Computed values

Compound & Symmetry & Functional & Result \\
\hline
Cs$_{3}$Tm$_{11}$Te$_{18}$ & C2/m & r²SCAN+rVV10 & hole mass (along b) 0.43 m_e; hole mass (at 11° from [10−1]) 0.58 m_e; hole mass (at 5° from [101]) 2.4 m_e \\
ZnSiTeO$_{6}$ & P-31c & r2SCAN meta-GGA & hole mass (in the ab plane) 14 m_e; hole mass (along c) 2.0 m_e \\
GdBiI$_{6}$ & C2 & r²SCAN+rVV10 & hole mass (at 16° from the normal to the bc plane) 1.2 m_e; hole mass (at 16° from c) 1.7 m_e; hole mass (along b) 2.6 m_e \\
LaMgB$_{3}$O$_{7}$ & Cmme & r2SCAN meta-GGA & hole mass (along b) 2.8 m_e; hole mass (along a) 4.8 m_e; hole mass (along c) 12 m_e \\
RaCu2O4 & I41/a & r2SCAN meta-GGA & hole mass (in the ab plane) 4.9 m_e; hole mass (along c) 7.4 m_e \\
RbVOCl$_{4}$ & C2 & r²SCAN+rVV10 & hole mass (at 7° from c) 1.7 m_e; hole mass (at 7° from the normal to the bc plane) 6.7 m_e; hole mass (along b) 16 m_e \\
CsRbK$_{2}$V$_{2}$O$_{7}$ & C2/m & r2SCAN meta-GGA & hole mass (at 2° from a) 6.3 m_e; hole mass (along b) 6.4 m_e; hole mass (at 2° from the normal to the ab plane) 15 m_e \\
Tl$_{2}$AgBrCl$_{3}$ & Amm2 & r²SCAN+rVV10 & hole mass (along a) 0.44 m_e; hole mass (along b) 0.47 m_e; hole mass (along c) 0.76 m_e \\
BaAs3 & P21/c & r²SCAN+rVV10 & hole mass (at 6° from the normal to the bc plane) 0.88 m_e; hole mass (along b) 1.1 m_e; hole mass (at 6° from c) 1.7 m_e \\
EuCuTeO$_{6}$ & P-31c & r2SCAN meta-GGA & hole mass (in the ab plane) 4.1 m_e; hole mass (along c) 7.2 m_e \\
Rb$_{2}$TlMgF$_{5}$ & Immm & r2SCAN meta-GGA & hole mass (along b) 0.93 m_e; hole mass (along a) 5.2 m_e \\
BaHg$_{2}$TcF$_{8}$ & P-1 & r2SCAN meta-GGA & hole mass (at 7° from [1−10]) 28 m_e \\